Calculated properties

[r2SCAN+rVV10] the 180° domain wall on (10-10) in wurtzite LiI, the zigzag inversion boundary IDB*, at +3% biaxial strain across the polar axis (remark: this method missed its lab check): interfacial expansion normal to the DW = 6 pm
[ωB97M-V//ωB97X-D3(BJ)] the gas-phase dissociative ionization e⁻ + SOF4 → SOF3⁺ + F + 2 e⁻ (remark: not checked against measurements): thermochemical reaction threshold ΔE(0 K) = 12.37 eV
[RPA@PBEsol//r2SCAN+rVV10] Al(CH3)3 adsorbed on the bare Cu2O(111) surface, coverage 0.81 per nm², intact (remark: not checked against measurements; counts from the monomer, though the vapour can be largely dimers; at best metastable, as a reacted form is lower in r2SCAN+rVV10): binding energy to the surface (negative if bound) = -2.18 eV
[harmonic transition-state theory on r2SCAN+rVV10//rev-vdW-DF2] reaction Al(C2H5)2(Cp)* → Al(C2H5)(Cp)* + C2H5* on Al-terminated θ-CuAl2(001) (remark: the same calculation in rev-vdW-DF2 missed its lab check on barriers; a bond is so stretched that an adsorbate may be little more than its pieces): log₁₀(k_−1/s⁻¹), reverse step, per site with θ = 1 for each reacting adsorbate, T = 300 °C = 7.9
[r2SCAN+rVV10] one Y atom on a suspended graphene membrane with a four-atom pore made by removing one C and the three atoms bonded to it, at the transition state for passing through: distance from the sheet's mid-plane = 1.02 Å, net atomic charge of Y from Bader analysis = 1.60 e, local magnetic moment on the Y atom from Hirshfeld partitioning = 0.68 Bohr magnetons, total magnetic moment = 1 Bohr magnetons, shortest Y-C distance = 2.44 Å, energy penalty for distorting the sheet = 0.42 eV
[optB88-vdW//r2SCAN+rVV10] a-HfO2 (6.7 OH/nm²), reaction O-H* + Hf(OtBu)4 → O-Hf(OtBu)3* + tBuOH (Hf(OtBu)4 = tetrakis(tert-butoxo)hafnium) at a full inhibitor layer of ethanol (bound by EtOH + OH* → C2H5O* + H2O; 5.9 per nm²), 1.19 nm² cell (remark: not checked against measurements; a lower path may exist; crowded by its periodic images; from a constrained structure, not a true saddle; one patch of a glass that a learned potential made): E_a from the adsorbed state = 5.84 eV
[r2SCAN-D4//ωB97X-D3(BJ)] reaction SrH(g) → Sr(g) + H(g) (remark: not checked against measurements): BDE(0 K) = 2.01 eV
[PBE0-D3(BJ)//ωB97X-D3(BJ)] gas-phase electron-impact dissociative ionization CuCl(OH) + e⁻ → Cl⁺ + Cu(OH) + 2e⁻ (remark: not checked against measurements; the double hybrid and the other functionals disagree): thermochemical reaction threshold ΔE(0 K) = 16.26 eV
[r2SCAN+rVV10] (0001) surface of 4H-SiC with every top-layer Si atom terminated by a single OH, O atom (in ClMoO2; bonded to Mo; accepting an H bond from O; one of 2 alike) of the adsorbed product of the step O-H* + MoO2Cl2 → O-MoO2Cl* + HCl, coverage 1.02 per nm² (remark: an idealized termination; the product may have lower forms): r(O-Mo) = 1.69 Å, d(H···A) of the H-bond accepted from O = 2.24 Å, z − z(top heavy atom of the adsorbate-free surface) = 2.3 Å
[a collision-limit estimate on r2SCAN-D4//PBE0-D3(BJ)] gas-phase reaction Nb(NH2)5 → Nb(NH2)4 + NH2 (remark: not checked against measurements): upper-bound log10 k(p→∞) at 200 °C, with k in s⁻¹ = -11.7, upper-bound log10 k(p→∞) at 300 °C, with k in s⁻¹ = -6.5, upper-bound log10 k(p→∞) at 400 °C, with k in s⁻¹ = -2.8
[harmonic transition-state theory on optB88-vdW//rev-vdW-DF2] surface reaction Zn(acac)(ads) → Zn(ads) + acac(ads) on Co(0001), acac: acetylacetonate (remark: the same calculation in rev-vdW-DF2 missed its lab check on barriers; the saddle is mainly another motion than the bond's breaking): log₁₀ of the forward rate constant k_f (s⁻¹) at 200 °C = 7.3, log₁₀ of the forward rate constant k_f (s⁻¹) at 300 °C = 8.1, log₁₀ of the forward rate constant k_f (s⁻¹) at 400 °C = 8.6, log₁₀(k_−1/s⁻¹), reverse step, per site with θ = 1 for each reacting adsorbate, T = 300 °C = 9.0
[r2SCAN] La_i in amorphous SiO2, charge +2, Fermi level at mid-gap, mean over cells' lowest sites (remark: not checked against measurements; a learned potential made the glass; charge or spin leaves the guest in some cells): heat of solution relative to bulk La = -0.74 eV, formation energy with μ_La set to the energy of an isolated La atom = -4.66 eV
[PBE0-D3(BJ)//ωB97X-D3(BJ)] gas-phase SiH3⁺ formation via e⁻ + TeH(SiH3) → TeH + SiH3⁺ + 2e⁻ (remark: not checked against measurements): thermochemical reaction threshold ΔE(0 K) = 10.85 eV
[r2SCAN+rVV10//rev-vdW-DF2] H abstraction from adsorbed AlH2(N(CH3)3), giving AlH(N(CH3)3)* + H*, on Al/Rh-terminated RhAl(110) (remark: this method puts whole depositions too far uphill): energy change of the surface reaction, each species adsorbed on its own = -0.23 eV
[r2SCAN+rVV10//rev-vdW-DF2] an adlayer of NH2 on Al-terminated γ-TiAl(110), 1.37 nm² cell (remark: not checked against measurements; the surface itself rearranges; at best metastable in rev-vdW-DF2; the slab's lower magnetic state isn't used): average formation energy per adsorbate at a coverage of 13.1 nm⁻², relative to gas-phase NH3 and H2 = -0.59 eV, average formation energy per adsorbate at a coverage of 16.1 nm⁻², relative to gas-phase NH3 and H2 = -0.39 eV
[r2SCAN-D4//ωB97X-D3(BJ)] initial complex of MoI4 with SiH2Cl2 on the gas-phase ligand-exchange pathway to MoClI3 + SiH2ClI, triplet (remark: not checked against measurements): 298 K enthalpy referenced to the isolated reactants = -4.4 kJ mol⁻¹